First-principles data

Zn4RhZr5 (space group No. 123), (110) face, 7.0 Å thick by r2SCAN meta-GGA => density of states within about 0.2 eV of the Fermi energy 1.051 states/eV per atom
Al3InO4 (space group Amm2) by MACE-MPA-0+D3(BJ) (machine-learned potential) (remark: doubtful: the cell is unstable against strain in DFT) => G_VRH 34.23 GPa, E_VRH 94.12 GPa, Poisson's ratio (Hill) 0.375, polycrystalline longitudinal sound velocity 6.644 km/s, aggregate shear-wave velocity VS 2.973 km/s, θD^el 415.1 K
ZnTa2O6 (space group C2) by PET-OMat-S (machine-learned potential) => bulk modulus B 99 GPa
Pd2PtCu2 (space group Pm) by HSE06 hybrid DFT => mean atomic volume 13.9 A^3/atom
SnGe7Se8 (space group No. 8) by r2SCAN+rVV10 (remark: doubtful) => harmonic average of the effective mass of holes over crystal directions 1.212 m_e
Al5CoRh4 (space group No. 123), Ni_Co, 1 in every 4 substituted by DFT (PBEsol) => density of states within about 0.4 eV of the Fermi energy 0.344 states/eV per atom, DOS spin polarization near EF 1.72 %, maximum site-projected spin moment 0.356 Bohr magnetons
SnGe2N4 (space group No. 122), Bi_Sn, 1 in every 4 substituted by mBEEF => calculated energy of the lowest unoccupied state relative to the highest occupied state 0.000 eV
ZnBaSe2 (space group No. 62), (001) face, 22.8 Å thick by r2SCAN meta-GGA => CBM depth below vacuum 3.17 eV
Y2NO (space group R-3m), C substituting for N, 1 in 7 by r2SCAN+D3(BJ)-ATM => density of states within about 0.4 eV of the Fermi energy 0.236 states/eV per atom
PdPS (space group No. 198), P_i (q = 0), 24 atoms per supercell, pure elements as reference by SOGGA11 (remark: doubtful: it includes the strain energy of another functional's geometry) => ΔEf 2.33 eV
Nb3TaC2N2 (space group No. 187), V_Ta (q = 0), 32 atoms per supercell by DFT (PBEsol) => density of states within about 0.4 eV of the Fermi energy 0.330 states/eV per atom
W2ZnLa2Ba2O12 (space group No. 148), La_i (q = 0), 38 atoms per supercell by r2SCAN+D3(BJ) => total spin magnetic moment of the cell 1 Bohr magnetons, maximum site-projected spin moment 0.235 Bohr magnetons
CdSbO2Cl (space group No. 11), (010) face, 12.0 Å thick by HISS+SOC (remark: doubtful: it includes the strain energy of another functional's geometry) => specific surface energy 0.47 J/m^2
Ti2Sn (space group P63/mmc), Lu substituting for Ti (11-fold site), 25% Lu by r2SCAN meta-GGA => density of states within about 0.4 eV of the Fermi energy 0.906 states/eV per atom
SnAuLa (space group No. 186) by DFT (PBEsol) => mean atomic volume 25.2 A^3/atom
NaHF2 (space group No. 58), (001) face, 8.6 Å thick by BLYP => calculated band gap 6.56 eV